DFT results

According to r²SCAN, Er₃Cu₄Ge₄ (Immm, #71) has an E_f of -0.7 eV atom⁻¹.

According to HSE06, Na2Ge2S5 (Cmcm) has a calculated minimum direct band gap of 3.73 eV.

According to r²SCAN, HgCd₂O₃ (C2/m, #12) has a shear modulus of elasticity of 20 GPa and a Young's modulus (Y) of 55 GPa.

At the r²SCAN level, TaNi₄P₂(201) (P4₂/mnm, #136) (spin-paired calculation) shows a work function φ of 4.7 eV.